Computed values

Task: estimate the RPBE result for C at the Σ5 (001) twist boundary in body-centred cubic Mo (Γ = 1/0.99 atoms/nm²) (remark: only its sign in r2SCAN was checked against measurements).
Answer: Δ(2γ_int) per solute atom in the Rice-Wang model, solute at its most stable site on either fracture surface (negative = embrittling) 0.06 eV

Task: estimate the RPBE result for interstitial O at the (103)[010] symmetric tilt grain boundary in C11b WSi2 (one solute atom per 1.00 nm²) (remark: not checked against measurements).
Answer: Δ(2γ_int) per solute atom in the Rice-Wang model, solute at its most stable site on either fracture surface (negative = embrittling) -3.32 eV

Task: estimate the r2SCAN meta-GGA result for Sn at the Σ7 (21-30)[0001] symmetric tilt grain boundary in hcp Ru (one solute atom per 0.61 nm²) (remark: only its sign was checked against measurements; the host has moments that may be an artifact).
Answer: effect of solute on work of separation, per solute atom, Rice-Wang (positive = cohesion-enhancing, negative = embrittling), without solute rearrangement to other surface sites -0.78 eV and solute-induced change in work of separation, without solute migration to a more stable surface site -0.20 J m⁻²

Q: What does DFT (PBEsol) give for Cl substituting for Al at the Σ3 (111)[1-10] symmetric tilt grain boundary in CsCl-type NiAl (one solute atom per 0.57 nm²) (remark: not checked against measurements)?
A: The effect of solute on work of separation, per solute atom, Rice-Wang (positive = cohesion-enhancing, negative = embrittling), without solute rearrangement to other surface sites is -3.16 eV.

Task: estimate the RPBE result for Mn at the Cu(111)/β-Si3N4(0001) coincidence interface (0.50 nm² of interface per solute atom, surface cell ratio 9:1, relative rotation 0°, residual Si3N4 strain -0.3% / -0.3%) (remark: the same calculation in r2SCAN missed its lab check; an idealized interface, with no sites tried inside the Si3N4; the conductor would break within itself first; the fracture surfaces are metastable).
Answer: Rice-Wang change in work of separation per solute atom, solute on the Cu fracture surface (negative if embrittling) 0.56 eV

Q: What does DFT (PBEsol) give for Co at an Al site of the [001] Σ5 (310) symmetric tilt grain boundary in θ-CuAl2 (Γ = 1/0.91 atoms/nm²) (remark: not checked against measurements; a lower, rearranged form isn't counted)?
A: The effect of solute on work of separation, per solute atom, Rice-Wang (positive = cohesion-enhancing, negative = embrittling), without solute rearrangement to other surface sites is 0.73 eV.

Task: estimate the r2SCAN meta-GGA result for Ag segregated to the coincidence interface between Cu(111) and N-terminated wurtzite AlN(000-1) (0.72 nm² of interface per solute atom, surface cell ratio 13:9, relative rotation 13.9°, residual AlN strain -2.2% / -2.2%) (remark: this method missed its lab check; an idealized interface, with no sites tried inside the AlN; the fracture surfaces are metastable; the conductor would break within itself first; includes a transfer of charge that parted faces wouldn't have).
Answer: Rice-Wang strengthening energy per solute atom (positive = strengthening, negative = embrittling), solute remaining on the AlN surface -0.17 eV and change in interfacial work of separation ΔW_sep per area, solute on the AlN side after fracture -0.04 J m⁻²

Q: What does RPBE give for Zn at the Σ5 (310)[001] symmetric tilt grain boundary in fcc Rh (one solute atom per 0.91 nm²) (remark: only its sign in r2SCAN was checked against measurements)?
A: The effect of solute on work of separation, per solute atom, Rice-Wang (positive = cohesion-enhancing, negative = embrittling), without solute rearrangement to other surface sites is -0.19 eV.